Simulation summary

PBEsol ΔSCF on r2SCAN+rVV10 geometries predicts that a C atom (in C9H21O6Ti; bonded to H, O and 2 C; one of 2 alike) of the adsorbed product of the step O-Ti(OiPr)3* + O3 → O-Ti(OiPr)2(OCMe2-OOOH)* (earlier: Ti(OiPr)4 binds at O-H and loses OiPr as iPrOH) on hydroxylated (001) surface of anatase TiO2 with 4.7 terminal OH groups per nm² (coverage 0.78 × 10¹⁴ cm⁻²) (remark: its lab check passed, but had no case like this; the real surface's full reconstruction is left out; the product may have lower forms) has a core-level C 1s binding energy (from the vacuum level of the adsorbate-free surface, calibrated to one measured line) of 291.33 eV.
DFT-r2SCAN predicts that the B interstitial in cubic Dy2O3 (remark: the spin is unsure; a lower state may be missing) has a unpaired electrons (charge +3) of 0.0, a unpaired electrons (charge +2) of 1, a unpaired electrons (charge +1) of 0.0, a unpaired electrons (charge 0) of 1 and a unpaired electrons (charge -1) of 0.0.
RPBE on r2SCAN geometries gives substitutional P on the Ti site in amorphous TiN (site average) (remark: not checked against measurements; a learned potential made the glass) a substitution energy (against bulk P and bulk Ti) of 3.59 eV.
HSE06 on r2SCAN geometries predicts that 4H-SiC (space group P6₃mc) with 1.56% of the Si atoms replaced by P (7.6×10²⁰ cm⁻³) (neutral dopant in a periodic supercell, quasi-cubic site with 4 C neighbors, undoped r2SCAN lattice parameters, 3m site symmetry, without SOC) (remark: not checked against measurements; another form is close in energy, and other methods may prefer it) has a Fermi level above the conduction band edge (undoped host with as many electrons in rigid bands) of 0.288 eV and a density of states at the Fermi level (undoped host with as many electrons in rigid bands) of 5.6e+21 per eV per cm³.
r2SCAN+rVV10 gives a surface O atom (bonded to 3 Ti; accepting an H bond from N; 0.1 Å below the adsorbate-free surface's top heavy atom) beside reacted trimethyl(pyrrolidino)silane (turned into C7H18NSi (with H from the slab, with no bond to the surface)) on O/TiN(111) (1 ML in bulk-continuation N sites, 1/3 of the O present as OH) (coverage 1.08 × 10¹⁴ cm⁻²) (remark: an idealized termination; other products may be lower) a bond length O-Ti of 2.03 Å and a hydrogen-bond length from H to its acceptor (accepted from N) of 1.50 Å.
harmonic transition-state theory on rev-vdW-DF2 gives the reaction C2H5* → CH3* + CH2* on Si-terminated hexagonal MoSi2(10-11) (remark: this method missed its lab check on barriers) a log10 of the forward rate constant in s⁻¹ (200 °C) of -8.2, a log10 of the forward rate constant in s⁻¹ (300 °C) of -4.4, a log10 of the forward rate constant in s⁻¹ (400 °C) of -1.8 and a log10 of the backward rate constant in s⁻¹ (300 °C, per site at unit coverages) of -6.8.
DFT (LDA) gives a 4-layer stack of BN in Ab Bc Cb Bc stacking (stacking order: bottom → top, anions: uppercase) (remark: not checked against measurements) a spacing between the facing atomic planes of layers 1 and 2 (from the bottom) of 3.228 Å, a spacing between the facing atomic planes of layers 2 and 3 (from the bottom) of 3.253 Å and a spacing between the facing atomic planes of layers 3 and 4 (from the bottom) of 3.247 Å.
HSE06-D3(BJ)//r2SCAN+rVV10 gives the reaction O-H* + BMe3 → O-BMe2* + CH4 (first ligand exchange) on α-cristobalite SiO2(101) with 4.9 single silanols per nm² (1.63 nm² cell) (remark: r2SCAN+rVV10 missed its lab check on barriers) an activation barrier (from the adsorbed state) of 0.95 eV, a transition-state energy (relative to the separated reactants) of 0.55 eV, a reverse barrier (from the adsorbed products) of 2.23 eV and an overall barrier (largest rise from any state to a later one, desorption included) of 0.95 eV.
LDA + Landauer transport predicts that the Co-doped (10-12)[1-210] symmetric tilt grain boundary in hcp Ru (replacing Ru, 1.46 solute atoms per nm²) (remark: the same calculation in r2SCAN missed its lab check on pure metals' clean boundaries; what a magnetic solute adds depends strongly on the functional; the functionals differ on the solute's moment; may not be converged; its magnetic state is unsure) has a specific resistance of one spin channel alone (spin up) of 1.05 fΩ m² and a specific resistance of one spin channel alone (spin down) of 1.05 fΩ m².
r2SCAN+SOC gives the lanthanum ruthenium germanide LaRuGe3 (I4mm) (r2SCAN-optimized geometry) a ballistic conductance per area (across the (001) plane) of 0.502 ×10¹⁵ S/m², a ballistic conductance per area (across the (100) plane) of 0.340 ×10¹⁵ S/m², a ballistic conductance per area (across the (110) plane) of 0.333 ×10¹⁵ S/m², a ballistic conductance per area (across the (101) plane) of 0.381 ×10¹⁵ S/m² and a ballistic conductance per area (across the (111) plane) of 0.357 ×10¹⁵ S/m².
B2GP-PLYP-D3(BJ)//ωB97X-D3(BJ) predicts that the gas-phase dissociative electron attachment e⁻ + InMe(OSiMe3) → InMe + OSiMe3⁻ (remark: not checked against measurements) has a thermochemical threshold energy at 0 K of -0.21 eV.
DFT-r2SCAN predicts that an O atom (bonded to 3 Ga; 3.56 Å from the defect) at an O vacancy holding one H (charge +1; as H on metal; the missing O was bonded to 3 Ga; nearest metals Ga at 1.8 Å, Ga at 2.0 Å, Ga at 2.1 Å, Ga at 2.8 Å and Ga at 3.4 Å) in amorphous 1:4:1 indium-gallium-zinc oxide (remark: not checked against measurements; a learned potential made the glass; without the cell's charged background, about 0.2 eV higher per unit of positive charge; with the core hole its sign may differ) has an initial-state O 1s binding-energy shift (relative to its element's mean in the defect-free film) of 0.56 eV and an initial-state O 1s binding-energy shift (relative to the same atom without the defect) of 0.36 eV.
DFT-HSE06 predicts that a Ru-on-Hf substitution in monoclinic HfO2 (P21/c) (charge +1, spin 3/2, about C1 symmetry, nucleus: O with 1 Ru at 2.06 Å and 3 Hf at 2.18 to 2.31 Å, 2.06 Å from the atom with the most spin) has a net p spin on the atom (in its PAW sphere) of 0.053 electrons.
transition-state theory on HSE06-D3(BJ)//r2SCAN+rVV10 gives PCl3 adsorbed on dimerized Si(100)-(2×1) surface saturated with one Cl atom per dimer atom (supercell area 1.18 nm², p_gas = 10 Pa) (remark: not checked against measurements) a log10 of the equilibrium fractional coverage by the intact molecule, ignoring reactions (250 °C) of -9.1.
HSE06 on r2SCAN geometries gives a Zn atom (bonded to 4 O; 1.91 Å from the defect) at an O vacancy holding one H (charge +1; as H on metal; the missing O was bonded to 4 Zn; nearest metals Zn at 1.9 Å, Zn at 2.0 Å, Zn at 2.0 Å, Zn at 2.8 Å and Zn at 3.1 Å) in amorphous In-Zn oxide (In:Zn = 1:5) (remark: such values missed their lab check; a learned potential made the glass; the sign means little, as η is near 1) a quadrupole coupling C_Q of ⁶⁷Zn of 15.6 MHz.
r2SCAN+rVV10 gives tetragonal (P42/nmc) ZrO2 with La on 6.25% of the cation sites and Nb on 6.25% of the cation sites (stress-free, one quasi-random Zr28La2Nb2O64 cell) an effective coordination number of O of 3.1 and a mean bond length of O of 2.145 Å.
r2SCAN+rVV10 predicts that the reaction PH3(g) → PH2* + H* (dissociative adsorption) at the two atoms of one dimer (bare Si and bare Si) on clean Si(001)-2×1 with a single C atom at the nearest non-bonded equivalent surface site (surface cell area 2.36 nm²) has a zero-point correction to the activation barrier (from the adsorbed state) of -0.10 eV, a zero-point correction to the transition-state energy (relative to the separated reactants) of 0.00 eV, a zero-point correction to the adsorption energy before reaction of 0.10 eV and a zero-point correction to the reaction energy (from the separated reactants to the product) of 0.06 eV.
PBE0-D3(BJ)//ωB97X-D3(BJ) gives the gas-phase dissociation Te(tBu)F → TeF + tBu (remark: not checked against measurements) a bond dissociation energy at 0 K of 2.03 eV.
ωB97M-V//r2SCAN+rVV10 gives the reaction O-H* + SiCl4 → O-SiCl3* + HCl on a-Si2N2O with NH2, OH and NH surface densities of 1.7, 3.4 and 3.4 nm⁻² (1.18 nm² surface unit cell) (remark: r2SCAN+rVV10 missed its lab check on barriers; its edge-sharing tetrahedra may be unusually reactive; one patch of a glass that a learned potential made; the slab has a lower form) an activation barrier (from the adsorbed state) of 0.53 eV and a transition-state energy (relative to the separated reactants) of 0.03 eV.
PBE0-D3(BJ) gives the gas-phase reaction Si(NEtMe)4 → SiH(NEtMe)3 + MeN=CHMe a magnitude of the transition state's imaginary frequency of 570 cm-1, a C-H distance in the transition state (breaking bond) of 1.917 Å, a Si-N distance in the transition state (breaking bond) of 1.919 Å and a Si-H distance in the transition state (forming bond) of 1.681 Å.
B2GP-PLYP-D3(BJ)//ωB97X-D3(BJ) predicts that the gas-phase dissociative ionization e⁻ + WO2(NEtMe)2 → WO2(NEtMe)⁺ (rearranged) + NEtMe + 2 e⁻ (remark: not checked against measurements) has a thermochemical threshold energy at 0 K of 11.77 eV.
PBE0-D3(BJ) on r2SCAN+rVV10 geometries gives the reaction Al-N + NH3 → Al-NH2 + H-N of one molecule with one Al-N bond in AlN glass (for one 1.86 Å bond chosen for a low-energy transition state, attacked Al bonded to 4 N, leaving N bonded to 4 Al at 86°, 107° and 162° to that bond) (remark: barely checked against measurements; a learned potential made the glass; other bonds change too; probably about 0.2 eV too low, to judge by coupled cluster on molecules; the search is unsure in glasses with a metal; includes the molecule's move from another atom, where it may react more easily; next to no barrier is left with zero-point energy; the attacked bond doesn't fully break) an activation barrier (from the molecule's lowest state beside the bond) of 0.14 eV.
LAK on r2SCAN geometries gives a Zn atom (bonded to 5 O; 3.47 Å from the defect) at an O vacancy (charge +2; the missing O was bonded to 2 Ga and 1 Zn; nearest metals Zn at 2.2 Å, Ga at 2.3 Å, Ga at 2.6 Å, Zn at 3.3 Å and Zn at 3.5 Å) in amorphous 1:2:1 indium-gallium-zinc oxide (remark: such values missed their lab check; a learned potential made the glass) a quadrupole coupling C_Q of ⁶⁷Zn of 16.1 MHz.
rev-vdW-DF2 gives an ordered monolayer of the phosphonic acid C11H25O4P (R-PO(OH)2 → RPO3H* + ½ H2, R = 11-hydroxyundecyl) on bare W(110) (3.54 molecules per nm², 1 per cell) (remark: this kind of calculation missed its lab check) a monolayer thickness (from the uncoated surface's top atom to the molecules', not counting H) of 12.6 Å.